crystal; space group; case; method; DOS within ~0.4 eV of E_F [states/eV per atom]
orthorhombic Zr₃Te₂Se; Cmcm, #63; -; DFT (LDA); 0.514
rhombohedral ScZrP₂; R3̄m, #166; neutral nitrogen interstitial (Nᵢ), calculated in a cell of 52 atoms; mBEEF; 0.316
orthorhombic Au₇Zn₂Ga₂; Imm2, #44; -; DFT-r2SCAN; 0.268
V6IrNi; Pm-3; Cu substituting for Ir, 1 in 4; OFR2; 1.110